Formula & Symmetry & Case & Theory & Remark & Result & measured \\
\hline
Ga$_{2}$AlP$_{3}$ (gallium aluminum phosphide) & Cm & - & PET-OMat-S (machine-learned potential) & - & volume 20.9 Å^3/atom & - \\
In3GaSe4 & - & sheet & HSE06@PBE & - & calculated E$_{gap}$ 2.38 eV & - \\
FeRuCo2Ni2 & Pm & +1% uniaxial strain along [010] & PBE & - & first-shell Fe bond distance (max.) 2.575 Å; ⟨ε$_{⊥}$⟩ -0.300 % & - \\
BiCl$_{3}$ (bismuth(III) chloride) & Pm$\bar{3}$m & (001)-plane biaxial strain: -2% & PBEsol & - & mass density 3.510 g/cm^3; average nearest-neighbor distance 2.647 Å; shortest bond length from Cl to its first coordination sphere 2.632 Å; first-shell Cl bond distance (max.) 2.693 Å; strain perpendicular to the (001) plane 0.263 % & unstrained BiCl3 (Pna21): density = 4.75 g/cm³ (given as specific gravity) \\
Cd2SSe & - & sheet & PBE & doubtful: the gap is so narrow that the bands may be inverted & m$_{e}$* 0.43 m_e & - \\
MoS$_{3}$TeW & P3m1 & - & PET-MAD-S 1.6+D3(BJ) (machine-learned potential) & without LO-TO splitting & ω$_{max}$(Γ) 433 cm-1 & - \\
GeO$_{8}$Pb$_{2}$Si & C2/m & - & PET-MAD-S 1.6 (machine-learned potential) & without LO-TO splitting & ω$_{max}$(Γ) 765 cm-1 & - \\
BaF$_{2}$ (barium difluoride) & Fm$\bar{3}$m & using the SrF$_{2}$ cell parameters & PBEsol & doubtful & wavenumber of the lowest-lying optical phonon at the Brillouin zone centre (negative if imaginary) 296.0 cm-1 & - \\